{"formula": "Al2MnSeS3", "sg": "P1, no. 1", "xc": "r2SCAN and HSE06", "ε_inf": 4.69, "ionic part of the relative permittivity": 2.54, "refr. index": 2.17, "double refraction": 0.019, "reflectivity below the band gap": 0.136, "electronic polarizability volume [Å³ per formula unit]": 20.8}
{"formula": "Ni3P", "sg": "Cmcm, no. 63", "experiment": "Ni3P (I-4): resistivity 48.5 μΩ cm (293 K)", "xc": "DFT (r2SCAN)", "intrinsic resistivity at 300 K [μΩ cm]": 11.0}